Computed values

Ga6N5As in No. 157
functional: DFT (PBEsol)
elastic stiffness constant C13: 78.53 GPa
elastic stiffness constant C33: 319.9 GPa
elastic stiffness constant C44: 73.41 GPa
Poisson's ratio (Voigt–Reuss–Hill average): 0.264
Vickers hardness (empirical model): 13.07 GPa
longitudinal sound speed in the polycrystalline material: 6.671 km/s

Ta2TiMoSi4 in No. 25
functional: optB86b-vdW
average DOS within approximately ±0.2 eV of the Fermi level: 0.457 states/eV per atom